Computed values

[RPBE//r²SCAN+rVV10] initially clean SrO-terminated tetragonal SrTiO3(001) slab with 5.0 HCl per square nanometre adsorbed, surface area of 1.21 nm² per cell (remark: a rebuilt layer, which a real surface needn't reach): shift of the vacuum level from the unmodified surface (against the potential deep in the slab) = 2.59 eV
[DFT-r2SCAN] amorphous oxide with a metal composition of In:Ga:Zn = 2:3:1, O atom (bonded to 2 In and 1 Ga; 3.81 Å from the defect) at an O vacancy holding two H (charge +2; as one H on metal and a hydroxyl; the missing O was bonded to 1 In and 2 Ga; nearest metals Ga at 1.8 Å, In at 2.2 Å, Ga at 2.5 Å, Ga at 3.4 Å and Ga at 3.8 Å) (remark: such values missed their lab check; a learned potential made the glass): quadrupole coupling C_Q of ¹⁷O = 3.16 MHz, field-gradient asymmetry η = 0.48
[PBEsol on r²SCAN geometries] Pd on Cu's site in amorphous Cu50Ta50, mean over sites (remark: the same calculation in r2SCAN missed its lab check; a learned potential made the glass; only 2 sites gave a value; sites were chosen for an easy hop of the host's atom): activation energy of the vacancy hop relative to Cu's own (barrier difference less binding) = -0.10 eV
[PBEsol on r²SCAN+rVV10 geometries] freestanding ZrO2 membrane with (011) faces and 12 cation layers, derived from the polar oIII polymorph (Pca2_1), P along [001], double-sided H2O adsorption (3 per face) with 1 H⁺ removed at P+ and re-adsorbed at P−, all per 38 Å² cell (remark: not checked against measurements; some molecules are loosely bound and turn easily; sensitive to the arrangement of H): vacuum level at the polarization's positive face minus that at its negative face = -0.62 eV
[ωB97M-V/SMD//B3LYP-D4] H3O⁺-mediated Ta–O bond hydrolysis in TaO(OH)2–OTaO(OH)2 (Ta2O5 cluster model) in aqueous solution, 6 extra explicit H2O, [etchant] = 1 M, hydrolysis pathway (remark: this method missed its lab check; includes the metal's uptake of water; the metal may hold too few waters; forms with a further bridge, which can be much lower, were left out): electronic energy of the transition state relative to the separated reactants (Ta-O breaks) = -129.7 kJ/mol, electronic energy of the product complex relative to the separated reactants = -162.9 kJ/mol
[r²SCAN ΔSCF] a-InGaZnO4 model prepared by cooling at 270 K/ps, hydroxyl's O at interstitial H (charge +1) (remark: a learned potential made the glass; without the cell's charged background, about 0.2 eV higher per unit of positive charge; some sites include a lasting rearrangement of the glass): core-level O 1s binding-energy shift (relative to its element's mean in the defect-free film, mean over 36 sites) = 1.58 eV, core-level O 1s binding-energy shift (relative to its element's mean in the defect-free film, lowest of 36 sites) = 0.35 eV, core-level O 1s binding-energy shift (relative to its element's mean in the defect-free film, highest of 36 sites) = 2.48 eV, core-level O 1s binding-energy shift (relative to its element's mean in the defect-free film, mean over the 7 sites where it's bonded to 2 In and 1 Zn) = 1.39 eV
[CCSD(T)//ωB97X-D3(BJ)] gas-phase dissociation SiF3(StBu) → SiF3 + StBu (remark: not checked against measurements): bond dissociation energy at 0 K = 4.09 eV
[DFT-PBEsol] rutile TiO2 with 1 Sc for Ti and 1 Sb for Ti in 16 formula units, lowest arrangement found, stress-free, space group Fmm2, the ideal rutile cell's axes a ≤ b (remark: not checked against measurements): lattice constant a = 4.613 Å, lattice constant b = 4.613 Å, lattice constant c = 2.973 Å, volume per formula unit = 31.63 Å³, largest deviation of a cell angle from 90° = 0.1 degrees